Compound  Symmetry  System  Theory  Remark  Result
beta-Si3N4  P63/m  C on Si's site next to C on Si's site, charge -1, spin 1/2, about C1 symmetry, nucleus: N with 1 C at 1.45 Å and 2 Si at 1.75 to 1.77 Å, 1.45 Å from the atom with the most spin  DD-PBE0 on HSE06 geometries  this charge is never the stable one  a_iso(¹⁴N) 3.30 MHz; ¹⁴N anisotropic hyperfine constant b (A∥ = a + 2b) 4.18 MHz; ¹⁴N nuclear quadrupole coupling constant -3.37 MHz; spin density integrated over the atom's Voronoi cell 0.077 electrons
w-aluminium nitride  -  Al antisite on the N site, charge -1, spin 1/2, about Cs symmetry, nucleus: N with 4 Al at 1.86 to 1.91 Å, 3.15 Å from the atom with the most spin, mean of 2 alike  r2SCAN on HSE06 geometries  in a test radical the isotropic part was over 25% off the all-electron value  a_iso(¹⁴N) 24.2 MHz; ¹⁴N anisotropic hyperfine constant b (A∥ = a + 2b) 3.55 MHz
wurtzite gallium mononitride  -  Sb-for-N substitution, charge +2, spin 1, about C1 symmetry, nucleus: N with 4 Ga at 1.91 to 1.98 Å, 3.17 Å from the atom with the most spin  HSE06 hybrid DFT  the ground state is unsure  a_iso(¹⁴N) 5.80 MHz; ¹⁴N anisotropic hyperfine constant b (A∥ = a + 2b) 2.47 MHz; ¹⁴N nuclear quadrupole coupling constant 0.72 MHz; electric field gradient asymmetry parameter 0.31; spin density integrated over the atom's Voronoi cell 0.093 electrons; s-orbital spin population in the atom's PAW sphere 0.005 electrons
sinoite (disilicon dinitride oxide)  -  F-for-O substitution paired with a Si vacancy defect, charge -1, spin 1, about C1 symmetry, nucleus: N with 2 Si at 1.68 to 1.69 Å, with the most spin  PBEsol on HSE06 geometries  -  a_iso(¹⁴N) 18.9 MHz; ¹⁴N anisotropic hyperfine constant b (A∥ = a + 2b) 15.5 MHz; ¹⁴N nuclear quadrupole coupling constant 4.31 MHz; spin density integrated over the atom's Voronoi cell 0.667 electrons